K3Ni2IO9 [No. 194]; r2SCAN+U; computed band gap 1.62 eV
K2HfO2(O2) [C2/c]; r2SCAN meta-GGA; volume 16.5 Å³/atom
ZrTaCo4 (111) [No. 216]; r2SCAN meta-GGA; surface energy 2.55 J/m2
CsGaPo2 [C2/c]; r2SCAN meta-GGA; density 5.93 g/cm³; energy above competing phases -48 meV/atom; cohesive energy 2.68 eV/atom
HgCd2O3 [No. 166]; r2SCAN meta-GGA; density 8.68 g/cm³; energy above competing phases 7 meV/atom; cohesive energy 2.83 eV/atom
HfIn14Sb15 [I-4], (101) surface; PET-MAD, on structures that it relaxed and DFT didn't (remark: on the second side of (101), C next to Hf, H to Hf and Sb); barrier to splitting gaseous CH4 by a learned potential, which relaxed the structures 1.55 eV; barrier to splitting adsorbed CH4 by a learned potential, which relaxed the structures 1.67 eV; transition-state energy for splitting CH4 by a learned potential, which relaxed the structures 1.55 eV
Ba2PtI2 [R-3m]; optB86b-vdW; volume 41.7 Å³/atom
Mo3Ir3Si [No. 176]; r2SCAN+rVV10; computed band gap 0.00 eV
CdBeSe2 [Pna21]; r2SCAN+rVV10; volume 22.0 Å³/atom
Ag2PbBeS4 [No. 82], neutral Ag vacancy (V_Ag); r2SCAN+rVV10; change of the net moment by a vacancy 0.00 μB
Ca7WO7 [No. 129]; r2SCAN meta-GGA; density 4.57 g/cm³; cohesive energy 5.75 eV/atom; states at Fermi level 0.065 per eV per atom
NpB6O12 (11-20) [No. 148]; r2SCAN+rVV10; semilocal ionisation energy 8.50 eV; semilocal electron affinity 6.35 eV
ScClF2 [Pmmn]; HSE06+D3; formation energy -3.54 eV/atom
TaWS [No. 129]; vdW-DF3-opt2; formation energy -0.47 eV/atom
Mg3Te2I2 [No. 166]; G0W0@r2SCAN (with r2SCAN's spin-orbit coupling added); computed least direct gap by G0W0 with spin-orbit coupling 3.33 eV; computed excess of the least direct gap over the band gap by G0W0 with spin-orbit coupling 0.91 eV
MoTe2 [No. 190]; vdW-DF-cx; barrier to sliding 0.53 meV/Å²; barrier to sliding, at the harder gap if there are two 0.53 meV/Å²
Li4Mg2SiSe2 [No. 164]; r2SCAN meta-GGA; bulk modulus 42 GPa
Mo3Co2Si3 [P63/mcm]; r2SCAN meta-GGA; shear modulus 121 GPa; Young's modulus 308 GPa
Cd3Al2Ge3O12 garnet; r2SCAN meta-GGA; bulk modulus 161 GPa
TaNbIr [Cmmm]; r2SCAN meta-GGA; volume 16.6 Å³/atom
Na2Ge2O5 [No. 14]; HSE06 hybrid DFT; volume 14.4 Å³/atom
Al4Ge3Sb4SiO24 [No. 35]; r2SCAN+rVV10; electrons' distance to the next band at their edge 1.02 eV; holes' least distance to the next band, among the states near their edge 0.19 eV; hole mass in the lightest direction 1.37 mₑ; hole mass in the heaviest direction 26.18 mₑ; distance from the holes' edge to the other spin's 0.00 eV; holes' distance to the next band at their edge 0.31 eV
ScNi4Ge [F-43m], (211) surface, no spin; r2SCAN meta-GGA; surface energy 1.73 J/m2
ZnGa2SnN4 [No. 121], N vacancy (V_N); the study of a defect in DD-RSH-CAM (on r2SCAN's structures); distance of the anion vacancy's deepest level from a band edge, by DD-RSH-CAM 0.34 eV
YPd5Tl [Cmmm]; r2SCAN meta-GGA; formation energy -0.60 eV/atom
Sr7PtSn8O24 [No. 123]; r2SCANh; energy above competing phases 44 meV/atom
Mg17Ni18RhO36 [No. 2]; r2SCAN+U; volume 9.2 Å³/atom
Sc2Hf5NbN8 [No. 139]; r2SCAN meta-GGA; net magnetic moment 0.00 μB/atom
Hf2Zr6C7 [No. 212]; r2SCAN meta-GGA; volume 13.8 Å³/atom
GdCuHg6Zn8Se8S8 [No. 8]; HSE06 hybrid DFT; computed band gap 1.36 eV
KLa3Ga4 [No. 59]; r2SCAN+rVV10; shear modulus 16 GPa; Young's modulus 40 GPa
Zn5Ga16Sn3SbAs23 [No. 1]; r2SCAN meta-GGA; bulk modulus 68 GPa